Computed values

evGW0@r²SCAN run on TiSi3O8 (Cmmm) finished: calculated E_g^dir = 4.731 eV
r2SCAN meta-GGA run on NbRu3B (Pm-3m) finished: average volume per atom = 13.3 Å^3/atom
OFR2 run on Zn2Pb2STe3 (Pm) finished: hole effective mass m_h* harmonically averaged over directions = 0.418 m0
r²SCAN+D3(BJ) run on aluminum indium nitride AlInN2 (P-4m2), uniaxially strained by +3% along [100], zero transverse strain finished: lowest ω_opt(Γ) (< 0 if imaginary) = 209.3 cm^-1, orientationally averaged electronic relative permittivity ε_r,∞ = 5.778, mean long-wavelength refractive index = 2.404
r²SCAN+rVV10 run on Mo3WSe4Te4 (P3m1) finished: average volume per atom = 23.0 Å^3/atom
r2SCAN meta-GGA run on Ga2Zn2VZrHf2 (C222) finished: average volume per atom = 16.9 Å^3/atom
SevenNet-l3i5+D3(BJ) (machine-learned potential) run on Ba2PbF6 (Immm) finished: average volume per atom = 19.4 Å^3/atom
AM05 run on In4P3Bi (P-43m), fixed In4As3Bi cell finished: lowest ω_opt(Γ) (< 0 if imaginary) = 51.96 cm^-1
DFT (PBEsol) run on SnB2TiO6 (R-3) (remark: doubtful) finished: electron effective mass = 1.78 m0
r2SCAN meta-GGA run on Tl3NbO4 (Imm2), at 4 GPa finished: lattice constant a = 6.012 angstrom, b = 8.141 angstrom, length of lattice vector c = 6.215 angstrom, calculated density = 8.407 g/cc, mean nearest-neighbor separation = 2.055 angstrom, shortest Tl nearest-neighbour distance = 2.401 angstrom
HSE06 hybrid DFT run on V-Cu compound VCu (P4/mmm), fixed VPt cell finished: lowest ω_opt(Γ) (< 0 if imaginary) = 186.5 cm^-1
DFT (PBEsol) run on barium lanthanum selenide Ba3La4Se9 (R3) finished: ε_s = 14.7
SOGGA run on MgNi2Ga (P4/mmm), on the lattice of MgPd2Ga (remark: without LO-TO splitting) finished: highest phonon wavenumber at q = 0 (without LO–TO splitting) = 278 cm^-1
DFT (PBEsol) run on Hf-Zr-Ir-Pt compound Hf2ZrIr6Pt3 (C2/m), -1.5% (001) biaxial strain (remark: without LO-TO splitting) finished: highest phonon wavenumber at q = 0 (without LO–TO splitting) = 233 cm^-1
rVV10 run on SiGeS2Se2 (P21) finished: electron effective mass = 0.80 m0
r²SCAN+SOC run on Hg4S3Se (I4/mmm), fixed Cd4S3Se cell finished: calculated electronic band gap = 0.00 eV